DFT results

gaseous Fe(PF3)2, name: bis(trifluorophosphine)iron by ωB97X-D3(BJ) -> iron–phosphorus distance (centre to ligand) 2.090 angstrom, angle P-Fe-P 97 deg